Calculated properties

crystal  symmetry  system  method  remark  gallium-69 contact hyperfine constant [MHz]  anisotropic part (A∥ − a_iso)/2 of the ⁶⁹Ga hyperfine interaction [MHz]
beta-Ga2O3  C2/m  S on O's site next to a vacancy of Ga, charge 0, spin 1/2, on the Ga site with 4 O at a mean 1.84 Å and the O site with 3 Ga at a mean 1.87 Å, about C1 symmetry, nucleus: Ga with 6 O at 1.95 to 2.13 Å, 3.43 Å from the atom with the most spin  PBEsol on HSE06 geometries  a lower, rearranged state exists; the isotropic part lacks core polarization  -25.0  0.31
GaN (gallium nitride)  -  Sn–vacancy complex (Sn(Ga)–V(Ga)), charge 0, spin 1, about Cs symmetry, nucleus: Ga with 4 N at 1.88 to 1.97 Å, 3.86 Å from the atom with the most spin  r²SCAN on HSE06 geometries  the isotropic part lacks core polarization; in a test radical the isotropic part was over 25% off the all-electron value  -10.1  0.16
GaAs (gallium arsenide)  -  W interstitial defect (W(i)), charge +1, spin 1/2, about C3v symmetry, nucleus: Ga with 4 As at 2.37 to 2.48 Å and 1 W at 2.74 Å, 2.74 Å from the atom with the most spin  r²SCAN on HSE06 geometries  the isotropic part lacks core polarization; in a test radical the isotropic part was over 25% off the all-electron value  -122  2.93
GaP (gallium phosphide)  -  vacancy–H complex (V(P)–H(i)), charge -1, spin 1/2, about Cs symmetry, nucleus: Ga with 1 H at 2.29 Å and 3 P at 2.39 to 2.40 Å, with the most spin  HSE06 hybrid DFT  the isotropic part lacks core polarization  2409  73.3
α-aluminum oxide  -  C–Ga complex (C(O)–Ga(Al)), charge -1, spin 1/2, about C1 symmetry, nucleus: Ga with 1 C at 1.86 Å and 5 O at 1.92 to 2.20 Å, part of the defect, 1.86 Å from the atom with the most spin  DD-PBE0 on HSE06 geometries  the isotropic part lacks core polarization  -105  9.79